First-principles data

[transition-state theory on r2SCAN+rVV10] TiSi2O6 in non-crystalline form, one NO molecule, at one cell's bottleneck, in a ring of 2 Ti, 4 Si and 6 O atoms, centred 1.88 Å from the nearest atom of the undisturbed glass, closest contact N to O 2.46 Å (remark: not checked against measurements; a learned potential made the glass; the search can miss sites where the gas takes an electron or reacts; may hold only below about 10^5 Pa; uncertain by an order of magnitude or more; a real film may be far more permeable): log10 P at 25 °C for that cell (dilute-gas permeability P in mol/(m·s·Pa)) = -28.2